First-principles data

Task: estimate the DFT-r2SCAN result for Rb2Ni(SO4)2·6H2O (space group P21/c) (remark: the magnetic order is undecided).
Answer: magnetization M 0.06 Bohr magnetons per atom

Task: estimate the r²SCAN+rVV10 result for CrHfO7Ti (space group R-3).
Answer: magnetization M 0.00 Bohr magnetons per atom

Task: estimate the DFT-r2SCAN result for LiMg2CoFeS5 (space group P3m1).
Answer: magnetization M 0.00 Bohr magnetons per atom

Q: What does r²SCAN+rVV10 give for HfLaO5Sb (space group C2/m)?
A: The magnetization M is 0.00 Bohr magnetons per atom.

Q: What does r²SCAN+rVV10 give for In2Te3 (indium(III) telluride) (space group P2/m)?
A: The magnetization M is 0.00 Bohr magnetons per atom.

Q: What does DFT-r2SCAN give for Te4Ti2Zn (space group Fd-3m)?
A: The magnetization M is 0.29 Bohr magnetons per atom.

Q: What does DFT-r2SCAN give for AsPSrZn2 (space group I4mm)?
A: The magnetization M is 0.00 Bohr magnetons per atom.

Q: What does DFT-r2SCAN give for CuPd5V2 (space group Cmmm)?
A: The magnetization M is 0.03 Bohr magnetons per atom.

Task: estimate the r²SCAN+rVV10 result for SrTe4Y2 (space group C2/m).
Answer: magnetization M 0.00 Bohr magnetons per atom

Task: estimate the DFT-r2SCAN result for Hf2Mn3Mo (space group P63/mmc).
Answer: magnetization M 0.00 Bohr magnetons per atom

Task: estimate the r²SCAN+rVV10 result for Cs2TlMnCl6 (space group Fm-3m) (remark: the magnetic order is undecided).
Answer: magnetization M 0.00 Bohr magnetons per atom

Q: What does DFT-r2SCAN give for Sn2Si (space group C2/c)?
A: The magnetization M is 0.00 Bohr magnetons per atom.

Q: What does DFT-r2SCAN give for BaLu2Se4 (space group Pnma)?
A: The magnetization M is 0.00 Bohr magnetons per atom.

Q: What does r²SCAN+rVV10 give for Na2SSnTe2 (space group Cmc21)?
A: The magnetization M is 0.00 Bohr magnetons per atom.

Q: What does DFT-r2SCAN give for NiPdF4 (space group P21/c)?
A: The magnetization M is 0.00 Bohr magnetons per atom.

Q: What does r²SCAN+U give for Co6Li5O22Rb2TlW4 (space group P3)?
A: The magnetization M is 0.00 Bohr magnetons per atom.

Q: What does r²SCAN+rVV10 give for GaSb4Tl3 (space group P-43m)?
A: The magnetization M is 0.00 Bohr magnetons per atom.

Q: What does DFT-r2SCAN give for Ba2ScCrN4 (space group Pca21)?
A: The magnetization M is 0.12 Bohr magnetons per atom.

Task: estimate the DFT-r2SCAN result for Tc3Rh (space group P63/mmc).
Answer: magnetization M 0.00 Bohr magnetons per atom

Q: What does DFT-r2SCAN give for Fe4Ir6Sn8Ta7Ti (space group R3m)?
A: The magnetization M is 0.00 Bohr magnetons per atom.

Q: What does DFT-r2SCAN give for O6Ru2Zr (space group Pnnm)?
A: The magnetization M is 0.00 Bohr magnetons per atom.

Task: estimate the DFT-r2SCAN result for BC2NiTh4 (space group Amm2).
Answer: magnetization M 0.00 Bohr magnetons per atom

Q: What does r²SCAN+rVV10 give for AgGaSnO2 (space group P-3m1)?
A: The magnetization M is 0.00 Bohr magnetons per atom.

Task: estimate the DFT-r2SCAN result for Tl2MoO6 (space group P321).
Answer: magnetization M 0.00 Bohr magnetons per atom